{"formula": "CoLa2Sn4", "sg": "Amm2", "case": "wavelength: 633, thickness: 10", "xc": "r2SCAN", "colour coordinate b*": 4, "chroma": 4, "solar absorptance αs (flat surface) [%]": 47, "visible light transmittance of a film 10 nm thick [%]": 25, "width of the hyperbolic energy window [eV]": 0.00, "polarization contrast in reflectance at 633 nm [points]": 5}